Calculated properties

α-quartz SiO₂ in P3₂21, nitrogen replacing oxygen complexed with hafnium replacing silicon, charge +1, spin 1, about C1 symmetry, nucleus: O with 1 Si at 1.61 Å and 1 Hf at 1.88 Å, 2.86 Å from the atom with the most spin; HSE06; PAW-sphere p spin population of the atom 0.015 electrons
OH/H-terminated AlN(101̄0) (one OH on each surface Al, one H on each surface N), band of the antisymmetric Mo-O stretch of O bonded to Mo (mixed with the bend of NH bonded to three Al; one mode per cell) at the reacting site after the step O-H* + MoO2Cl2 → O-MoO2Cl* + HCl, lateral cell size 0.9 nm²; rev-vdW-DF2 (remark: the product may have lower forms); ν̃_harm 943 cm-1
cubic diamond (C), substitutional molybdenum, +1 charge state, S = 1/2, near-C2v symmetry; r2SCAN on HSE06 geometries; net unpaired spin on all carbon atoms combined 0.26 electrons; net unpaired spin on all molybdenum atoms combined 0.74 electrons
reaction NiCp(NO)* → Ni(cyclo[CCHCHCHCH])(NO)* + H* on Si-terminated NiSi2(111) precovered with 2.6 N(CH3)2 per nm², simulation cell of 1.15 nm² in the surface plane; harmonic transition-state theory on optB88-vdW//rev-vdW-DF2 (remark: the same calculation in rev-vdW-DF2 missed its lab check on clean surfaces' barriers; the barrier may be too low, as DFT didn't follow the whole path; may be too fast, as any rise to the separated fragments isn't counted); lg(k_fwd/s⁻¹) at 200 °C -1.7; lg(k_fwd/s⁻¹) at 300 °C 0.8; lg(k_fwd/s⁻¹) at 400 °C 2.6; log10 of the reactive sticking probability at 300 °C, assuming no blocking by the layer -3.9